DFT results

DFT (r2SCAN) predicts that a (0 0 1)-oriented surface of MgSi2O5 in Cmcm, no. 63 (4.8 Å film) has an E_vac − E_CBM of 3.75 eV.